First-principles data

| crystal | case | functional | remark | result |
|---|---|---|---|---|
| N_O in amorphous In-Ga-Zn-O (In:Ga:Zn = 2:1:3) | on a threefold-coordinated O site with Zn (1.85, 2.10 Å) and In (2.15 Å) neighbors in the pristine host | HISS | a learned potential made the glass; not checked against measurements, and a related check on crystals missed; one site in one model | reaction energy of filling the O vacancy (negative if favourable) (from ½N2, charge 0 when empty and -1 when filled, Fermi level at the conduction band minimum) 0.93 eV; reaction energy of filling the O vacancy (negative if favourable) (from ½N2, charge +2 when empty and -1 when filled, Fermi level at the conduction band minimum) 0.48 eV |
| F_O in amorphous In-Ga-Zn-O (In:Ga:Zn = 4:1:1) | O site, original bond lengths 1.96 Å (Zn) and 2.09, 2.14, 2.20 Å (In) | HISS | a learned potential made the glass; not checked against measurements; one site in one model | reaction energy of filling the O vacancy (negative if favourable) (from ½F2, charge 0 when empty and +1 when filled, Fermi level at the conduction band minimum) -5.05 eV; reaction energy of filling the O vacancy (negative if favourable) (from ½F2, charge +2 when empty and +1 when filled, Fermi level at the conduction band minimum) -4.69 eV |
| fluorine substituting for oxygen in amorphous indium zinc oxide with In:Zn = 1:5 | at the oxygen site bound to zinc at 1.98 and 2.01 Å and to indium at 2.16 and 2.23 Å prior to defect formation | DD-PBE0 | a learned potential made the glass; not checked against measurements; one site in one model | reaction energy of filling the O vacancy (negative if favourable) (from ½F2, charge 0 when empty and +1 when filled, Fermi level at the conduction band minimum) -4.35 eV; reaction energy of filling the O vacancy (negative if favourable) (from ½F2, charge +2 when empty and +1 when filled, Fermi level at the conduction band minimum) -5.07 eV |
| fluorine substituting for oxygen in amorphous indium gallium oxide with In:Ga = 1:5 | O site originally coordinated by three Ga atoms at 1.84, 1.90 and 1.98 Å | HSE06 hybrid DFT | a learned potential made the glass; not checked against measurements; one site in one model | reaction energy of filling the O vacancy (negative if favourable) (from ½F2, charge 0 when empty and +1 when filled, Fermi level at the conduction band minimum) -4.01 eV; reaction energy of filling the O vacancy (negative if favourable) (from ½F2, charge +2 when empty and +1 when filled, Fermi level at the conduction band minimum) -4.36 eV |
| substitutional F at the O site in amorphous InGaZnO4 | O site originally coordinated by Ga (1.82 Å), Zn (2.01 Å) and In (2.11 Å) | r2SCAN meta-GGA | a learned potential made the glass; not checked against measurements; one site in one model | reaction energy of filling the O vacancy (negative if favourable) (from ½F2, charge 0 when empty and +1 when filled, Fermi level at the conduction band minimum) -4.43 eV; reaction energy of filling the O vacancy (negative if favourable) (from ½F2, charge +2 when empty and +1 when filled, Fermi level at the conduction band minimum) -4.61 eV |
| F_O in amorphous In-Ga-Zn-O (In:Ga:Zn = 10:1:1) | avg. over sites | DD-PBE0 | a learned potential made the glass; not checked against measurements | reaction energy of filling the O vacancy (negative if favourable) (from ½F2, charge +2 when empty and +1 when filled, Fermi level at the conduction band minimum) -4.50 eV |
| F on O's site in amorphous In-Ga-Zn oxide (In:Ga:Zn = 1:3:6) | at an O site originally bonded to Ga at 1.87 Å, Zn at 1.97 Å, Zn at 2.05 Å, Zn at 2.05 Å | HISS | a learned potential made the glass; not checked against measurements; one site in one model; includes a lasting rearrangement of the glass | reaction energy of filling the O vacancy (negative if favourable) (from ½F2, charge 0 when empty and +1 when filled, Fermi level at the conduction band minimum) -4.70 eV; reaction energy of filling the O vacancy (negative if favourable) (from ½F2, charge +2 when empty and +1 when filled, Fermi level at the conduction band minimum) -5.42 eV |
| F on O's site in amorphous In-Ga oxide (In:Ga = 3:1) | mean over sites | HSE06 (relaxed in HSE06) | a learned potential made the glass; not checked against measurements | reaction energy of filling the O vacancy (negative if favourable) (from ½F2, charge +2 when empty and +1 when filled, Fermi level at the conduction band minimum) -4.01 eV |
| fluorine substituting for oxygen in amorphous gallium zinc oxide with Ga:Zn = 5:1 | O site originally coordinated by three Ga atoms at 1.79, 1.88 and 1.91 Å | r2SCAN meta-GGA | a learned potential made the glass; not checked against measurements; one site in one model | reaction energy of filling the O vacancy (negative if favourable) (from ½F2, charge 0 when empty and +1 when filled, Fermi level at the conduction band minimum) -2.59 eV |
| chlorine substituting for oxygen in amorphous indium gallium oxide with In:Ga = 1:2 | at an O site originally bonded to Ga at 1.79 Å, Ga at 1.83 Å | DD-PBE0 | a learned potential made the glass; not checked against measurements; one site in one model | reaction energy of filling the O vacancy (negative if favourable) (from ½Cl2, charge 0 when empty and +1 when filled, Fermi level at the conduction band minimum) 0.23 eV; reaction energy of filling the O vacancy (negative if favourable) (from ½Cl2, charge +2 when empty and +1 when filled, Fermi level at the conduction band minimum) -3.10 eV |
| F_O in amorphous In-Ga-Zn-O (In:Ga:Zn = 1:3:2) | O site coordinated by one Ga (1.85 Å), two In (2.06, 2.12 Å) and one Zn (2.47 Å) in the pristine host | HSE06 (relaxed in HSE06) | a learned potential made the glass; not checked against measurements; one site in one model | reaction energy of filling the O vacancy (negative if favourable) (from ½F2, charge 0 when empty and +1 when filled, Fermi level at the conduction band minimum) -3.50 eV; reaction energy of filling the O vacancy (negative if favourable) (from ½F2, charge +2 when empty and +1 when filled, Fermi level at the conduction band minimum) -4.75 eV |
| nitrogen substituting for oxygen in amorphous indium zinc oxide with In:Zn = 1:3 | 4-fold O site, pre-defect Zn–O distances 1.96/1.96/2.00/2.05 Å | HISS | a learned potential made the glass; not checked against measurements, and a related check on crystals missed; one site in one model | reaction energy of filling the O vacancy (negative if favourable) (from ½N2, charge 0 when empty and -1 when filled, Fermi level at the conduction band minimum) -0.64 eV; reaction energy of filling the O vacancy (negative if favourable) (from ½N2, charge +2 when empty and -1 when filled, Fermi level at the conduction band minimum) -1.28 eV |
| Cl on O's site in amorphous In-Zn oxide (In:Zn = 2:1) | at an O site originally bonded to In at 2.11 Å, In at 2.14 Å, In at 2.16 Å, Zn at 2.39 Å | HSE06 hybrid DFT | a learned potential made the glass; not checked against measurements; one site in one model | reaction energy of filling the O vacancy (negative if favourable) (from ½Cl2, charge 0 when empty and +1 when filled, Fermi level at the conduction band minimum) -2.26 eV; reaction energy of filling the O vacancy (negative if favourable) (from ½Cl2, charge +2 when empty and +1 when filled, Fermi level at the conduction band minimum) -0.29 eV |
| nitrogen substituting for oxygen in amorphous indium zinc oxide with In:Zn = 1:1 | on a threefold-coordinated O site with Zn (1.86, 1.88 Å) and In (2.07 Å) neighbors in the pristine host | r2SCAN meta-GGA | a learned potential made the glass; not checked against measurements, and a related check on crystals missed; one site in one model | reaction energy of filling the O vacancy (negative if favourable) (from ½N2, charge 0 when empty and -1 when filled, Fermi level at the conduction band minimum) 1.03 eV; reaction energy of filling the O vacancy (negative if favourable) (from ½N2, charge +2 when empty and -1 when filled, Fermi level at the conduction band minimum) 0.64 eV |
| F_O in amorphous In-Ga-Zn-O (In:Ga:Zn = 2:3:1) | at the oxygen site bound to gallium at 1.95 and 2.12 Å and to indium at 2.13 and 2.30 Å prior to defect formation | r2SCAN meta-GGA | a learned potential made the glass; not checked against measurements; one site in one model | reaction energy of filling the O vacancy (negative if favourable) (from ½F2, charge 0 when empty and +1 when filled, Fermi level at the conduction band minimum) -4.93 eV; reaction energy of filling the O vacancy (negative if favourable) (from ½F2, charge +2 when empty and +1 when filled, Fermi level at the conduction band minimum) -4.75 eV |
| F on O's site in amorphous In-Ga-Zn oxide (In:Ga:Zn = 2:1:1) | at an O site originally bonded to Zn at 1.98 Å, In at 2.07 Å, In at 2.15 Å, In at 2.28 Å | HSE06 (relaxed in HSE06) | a learned potential made the glass; not checked against measurements; one site in one model | reaction energy of filling the O vacancy (negative if favourable) (from ½F2, charge 0 when empty and +1 when filled, Fermi level at the conduction band minimum) -3.95 eV; reaction energy of filling the O vacancy (negative if favourable) (from ½F2, charge +2 when empty and +1 when filled, Fermi level at the conduction band minimum) -4.35 eV |
| nitrogen substituting for oxygen in amorphous indium gallium oxide with In:Ga = 1:1 | on a threefold-coordinated O site with Ga (1.84, 1.84 Å) and In (2.18 Å) neighbors in the pristine host | DD-PBE0 | a learned potential made the glass; not checked against measurements, and a related check on crystals missed; one site in one model | reaction energy of filling the O vacancy (negative if favourable) (from ½N2, charge 0 when empty and -1 when filled, Fermi level at the conduction band minimum) -0.28 eV; reaction energy of filling the O vacancy (negative if favourable) (from ½N2, charge +2 when empty and -1 when filled, Fermi level at the conduction band minimum) -0.72 eV |
| F_O in amorphous In-Ga-Zn-O (In:Ga:Zn = 4:2:3) | O site, original bond lengths 1.94 Å (Zn) and 2.12, 2.24, 2.28 Å (In) | HSE06 (relaxed in HSE06) | a learned potential made the glass; not checked against measurements; one site in one model | reaction energy of filling the O vacancy (negative if favourable) (from ½F2, charge 0 when empty and +1 when filled, Fermi level at the conduction band minimum) -4.44 eV; reaction energy of filling the O vacancy (negative if favourable) (from ½F2, charge +2 when empty and +1 when filled, Fermi level at the conduction band minimum) -4.53 eV |
| N_O in amorphous In-Ga-Zn-O (In:Ga:Zn = 2:1:2) | on O site, pre-defect bond distances to Zn/In/In = 1.97/2.04/2.09 Å | HSE06 hybrid DFT | a learned potential made the glass; not checked against measurements, and a related check on crystals missed; one site in one model | reaction energy of filling the O vacancy (negative if favourable) (from ½N2, charge 0 when empty and -1 when filled, Fermi level at the conduction band minimum) 1.21 eV; reaction energy of filling the O vacancy (negative if favourable) (from ½N2, charge +2 when empty and -1 when filled, Fermi level at the conduction band minimum) 0.89 eV |
| Cl on O's site in amorphous In-Zn oxide (In:Zn = 1:2) | mean over sites | HSE06 (relaxed in HSE06) | a learned potential made the glass; not checked against measurements; the sites that gave a value needn't be typical | reaction energy of filling the O vacancy (negative if favourable) (from ½Cl2, charge 0 when empty and +1 when filled, Fermi level at the conduction band minimum) -1.62 eV; reaction energy of filling the O vacancy (negative if favourable) (from ½Cl2, charge +2 when empty and +1 when filled, Fermi level at the conduction band minimum) -1.66 eV |
| fluorine substituting for oxygen in amorphous gallium zinc oxide with Ga:Zn = 1:5 | O site, original bond lengths 1.87 Å (Ga) and 2.02, 2.03, 2.12 Å (Zn) | HSE06 hybrid DFT | a learned potential made the glass; not checked against measurements; one site in one model | reaction energy of filling the O vacancy (negative if favourable) (from ½F2, charge 0 when empty and +1 when filled, Fermi level at the conduction band minimum) -4.38 eV; reaction energy of filling the O vacancy (negative if favourable) (from ½F2, charge +2 when empty and +1 when filled, Fermi level at the conduction band minimum) -4.47 eV |
| F_O in amorphous In-Ga-Zn-O (In:Ga:Zn = 1:4:1) | O site originally coordinated by three Ga atoms at 1.83, 1.92 and 2.15 Å | DD-PBE0 | a learned potential made the glass; not checked against measurements; one site in one model | reaction energy of filling the O vacancy (negative if favourable) (from ½F2, charge 0 when empty and +1 when filled, Fermi level at the conduction band minimum) -3.60 eV; reaction energy of filling the O vacancy (negative if favourable) (from ½F2, charge +2 when empty and +1 when filled, Fermi level at the conduction band minimum) -4.87 eV |
| F_O in amorphous In-Ga-Zn-O (In:Ga:Zn = 1:1:4) | at the oxygen site bound to gallium at 1.84 and 1.88 Å and to zinc at 2.02 and 2.25 Å prior to defect formation | HSE06 (relaxed in HSE06) | a learned potential made the glass; not checked against measurements; one site in one model; includes a lasting rearrangement of the glass | reaction energy of filling the O vacancy (negative if favourable) (from ½F2, charge 0 when empty and +1 when filled, Fermi level at the conduction band minimum) -4.38 eV; reaction energy of filling the O vacancy (negative if favourable) (from ½F2, charge +2 when empty and +1 when filled, Fermi level at the conduction band minimum) -4.69 eV |
| chlorine substituting for oxygen in amorphous gallium zinc oxide with Ga:Zn = 1:2 | O site, original bond lengths 1.89 Å (Ga) and 1.96, 2.01, 2.02 Å (Zn) | HISS | a learned potential made the glass; not checked against measurements; one site in one model | reaction energy of filling the O vacancy (negative if favourable) (from ½Cl2, charge 0 when empty and +1 when filled, Fermi level at the conduction band minimum) -1.78 eV; reaction energy of filling the O vacancy (negative if favourable) (from ½Cl2, charge +2 when empty and +1 when filled, Fermi level at the conduction band minimum) -2.95 eV |